r2SCAN+U+rVV10 run on TlPb2MnCl8 [P2/m] finished: magnitude of e²qQ/h at the Mn site = 6.64 MHz, highest-frequency Mn NQR line = 1.80 MHz
r2SCAN+U+rVV10 run on rhombohedral Cl6MnNa2 [R-3, rhombohedral] finished: magnitude of e²qQ/h at the Mn site = 0.311 MHz, highest-frequency Mn NQR line = 0.093 MHz, EFG Vzz (Cl) = 19.1 ×10²¹ V/m², quadrupole asymmetry parameter for chlorine = 0.04, magnitude of e²qQ/h at the Cl site = 37.6 MHz, highest-frequency Cl NQR line = 18.8 MHz
r2SCAN meta-GGA run on monoclinic CCsKN2 [Cm, monoclinic] finished: magnitude of e²qQ/h at the K site = 1.14 MHz, highest-frequency K NQR line = 0.634 MHz, EFG Vzz (C) = -3.82 ×10²¹ V/m², quadrupole asymmetry parameter for carbon = 0.02
r2SCAN meta-GGA run on HfZrCo [Ima2] finished: magnitude of e²qQ/h at the Zr site = 37.9 MHz, highest-frequency Zr NQR line = 10.6 MHz, EFG Vzz (Co) = -2.21 ×10²¹ V/m², quadrupole asymmetry parameter for cobalt = 0.08, magnitude of e²qQ/h at the Co site = 22.4 MHz, highest-frequency Co NQR line = 4.81 MHz
r2SCAN meta-GGA run on ZrMn3B2 [P6/mmm] finished: magnitude of e²qQ/h at the Mn site = 58.9 MHz, highest-frequency Mn NQR line = 17.1 MHz, EFG Vzz (B) = -0.75 ×10²¹ V/m², quadrupole asymmetry parameter for boron = 0.00, magnitude of e²qQ/h at the B site = 0.734 MHz, highest-frequency B NQR line = 0.367 MHz
r2SCAN meta-GGA run on orthorhombic N2NiTi4 [Cmcm, orthorhombic] finished: magnitude of e²qQ/h at the N site = 0.059 MHz, highest-frequency N NQR line = 0.052 MHz
r2SCAN meta-GGA run on orthorhombic Hf2In3Ti [Cmmm, orthorhombic] finished: magnitude of e²qQ/h at the Ti site = 14.3 MHz, highest-frequency Ti NQR line = 3.05 MHz
r2SCAN meta-GGA run on rhombohedral HfNa2O6W [R-3, rhombohedral] finished: magnitude of e²qQ/h at the Hf site = 238 MHz, highest-frequency Hf NQR line = 51.0 MHz, EFG Vzz (W) = 1.25 ×10²¹ V/m², quadrupole asymmetry parameter for tungsten = 0.00, EFG Vzz (O) = 1.74 ×10²¹ V/m², quadrupole asymmetry parameter for oxygen = 0.34
r2SCAN+U+rVV10 run on rhombohedral Co3NiO8 [R-3m, rhombohedral] finished: magnitude of e²qQ/h at the Co site = 137 MHz, highest-frequency Co NQR line = 29.3 MHz
r2SCAN meta-GGA run on hexagonal Ga2La6Ni [P-62m, hexagonal] finished: magnitude of e²qQ/h at the Ga site = 24.7 MHz, highest-frequency Ga NQR line = 12.3 MHz
r2SCAN+rVV10 run on tetragonal HgIRb [P4/nmm, tetragonal] finished: magnitude of e²qQ/h at the I site = 16.9 MHz, highest-frequency I NQR line = 5.06 MHz
r2SCAN meta-GGA run on monoclinic CaCuSbSe3 [P21/m, monoclinic] finished: magnitude of e²qQ/h at the Cu site = 12.7 MHz, highest-frequency Cu NQR line = 6.36 MHz, EFG Vzz (Sb) = -6.55 ×10²¹ V/m², quadrupole asymmetry parameter for antimony = 0.35, magnitude of e²qQ/h at the Sb site = 85.9 MHz, highest-frequency Sb NQR line = 25.2 MHz
r2SCAN meta-GGA run on ZnO [I4/m] finished: magnitude of e²qQ/h at the O site = 1.50 MHz, highest-frequency O NQR line = 0.420 MHz
r2SCAN meta-GGA run on monoclinic AlF8Hg2Na [C2/m, monoclinic] finished: magnitude of e²qQ/h at the Al site = 4.52 MHz, highest-frequency Al NQR line = 1.29 MHz
r2SCAN meta-GGA run on trigonal Be2ScSi2Ti [P-3m1, trigonal] finished: magnitude of e²qQ/h at the Ti site = 10.6 MHz, highest-frequency Ti NQR line = 2.27 MHz, EFG Vzz (Be) = 0.13 ×10²¹ V/m², quadrupole asymmetry parameter for beryllium = 0.00, magnitude of e²qQ/h at the Be site = 0.162 MHz, highest-frequency Be NQR line = 0.081 MHz
r2SCAN+rVV10 run on triclinic C16H12ClNOS [P-1, triclinic] finished: magnitude of e²qQ/h at the N site = 3.34 MHz, highest-frequency N NQR line = 2.91 MHz, EFG Vzz (S) = -24.5 ×10²¹ V/m², quadrupole asymmetry parameter for sulfur = 0.71, magnitude of e²qQ/h at the S site = 41.1 MHz, highest-frequency S NQR line = 22.2 MHz